compound	case	method	shortest pseudocubic lattice parameter [angstrom]	middle pseudocubic lattice parameter [angstrom]	largest pseudocubic lattice parameter [angstrom]
P21/c polymorph of ZrO2 with an overall cation-site Y occupancy of 12.5%, a compensating O-site vacancy fraction of 3.12% and the dopants ordered to fill contiguous cation planes one at a time, perpendicular to the polar polymorph's c axis	no applied stress or strain, modeled with a Zr28Y4O62 cell	r²SCAN+rVV10	5.180	5.239	5.337